First-principles data

Formula & Case & Functional & Remark & (d_7,8 − d_bulk)/d_bulk for cation planes numbered from the face with higher E_vac [%] \\
\hline
a free-standing (011) film of 8 cation layers cut from monoclinic (P21/c) Hf0.5Zr0.5O2 & Hf and Zr in alternate planes, with 1 HCl taken up on each face per 38 Å² cell & r2SCAN+rVV10 & not checked against measurements; sensitive to the arrangement of H & -8.1 \\